HSE06 predicts that Al on Zr's site next to W on Hf's site in HfZrO4 [Pc] (polar orthorhombic phase, Hf and Zr in alternate (001) planes, charge -1, spin 1, about C1 symmetry, nucleus: Zr with 7 O at 2.04 to 2.28 Å, 3.46 Å from the atom with the most spin) (remark: hardly checked against measurements for such a metal; the isotropic part is numerically unsure by about 3 MHz; the isotropic part lacks core polarization) has a ⁹¹Zr Fermi contact term A_iso of -6.91 MHz. DD-PBE0 on HSE06 geometries gives substitutional Sr on the Zr site adjacent to substitutional N on the O site in baddeleyite (zirconium oxide) (charge +2, spin 1/2, on the O site with 3 Zr at a mean 2.09 Å, about C1 symmetry, nucleus: Zr with 7 O at 2.01 to 2.32 Å and 1 N at 2.63 Å, 2.63 Å from the atom with the most spin) (remark: the isotropic part is numerically unsure by about 3 MHz; the isotropic part lacks core polarization) a ⁹¹Zr Fermi contact term A_iso of -10.2 MHz.